Compound  Space group  Functional  Remark  Result
tetragonal MgSr₂BaO  #123  DFT-PBEsol  -  density of states N(E) averaged over approximately EF ± 0.4 eV 0.690 states/eV per atom; shear modulus (VRH average) 20.23 GPa; polycrystalline Young's modulus (Hill) 50.19 GPa; highest Γ-point phonon frequency of the simulation cell 200.2 cm^-1; polycrystalline Poisson's ratio ν (Hill average) 0.241; polycrystalline longitudinal sound velocity 3.913 km/s
monoclinic ordered ZrSi₀.₇₅Ge₁.₂₅  #8  HISS+SOC  -  density of states N(E) averaged over approximately EF ± 0.4 eV 0.241 states/eV per atom; ΔH_mix relative to ZrSi₂ (Cmcm) and ZrGe₂ (Cmcm) 13.99 meV atom⁻¹
orthorhombic Au₄Pd₆LaSr  #71  r²SCAN+SOC  doubtful: the average over energy may be far from the value at the Fermi level itself, and can even change the other way  density of states N(E) averaged over approximately EF ± 0.4 eV 0.449 states/eV per atom
tetragonal AgCuMg₂Sb₂  #115  MN15-L  -  density of states N(E) averaged over approximately EF ± 0.4 eV 0.115 states/eV per atom